chromium vanadate (CrVO4) (Pnc2) / r2SCAN+U / maximum local magnetic moment 2.37 μ_B / magnetic polarization J 0.60 T / min(E_non-FM) − EFM 10.9 meV per magnetic atom [observed: CrVO4 (CrVO4 type, Cmcm): ordered moment 2.1 μB (for Cr, neutron diffraction)]
Mn2SbI (P4mm) / r2SCAN+rVV10 / maximum local magnetic moment 4.20 μ_B / magnetic polarization J 0.00 T / min(E_non-FM) − EFM -258.4 meV per magnetic atom
VLiRb2F6 (Fm-3m) / r2SCAN+U (remark: the magnetic order is undecided) / maximum local magnetic moment 1.55 μ_B / magnetic polarization J 0.17 T / min(E_non-FM) − EFM 0.0 meV per magnetic atom
Fe2WTaB2 (Pmn21) / r2SCAN meta-GGA / maximum local magnetic moment 2.02 μ_B / magnetic polarization J 0.00 T / magnitude of the spin polarisation of the Fermi-level density of states 0.0 % / min(E_non-FM) − EFM -18 meV per magnetic atom